Simulation summary

| Crystal | System | Theory | Remark | Total energy referenced to 0.937 rutile-phase TiO2 plus 0.063 rutile-phase GeO2 [meV per formula unit] |
|---|---|---|---|---|
| rutile TiO2 with 1 Ge for Ti in 16 formula units | stress-free | DFT-PBEsol | not checked against measurements | 9.6 |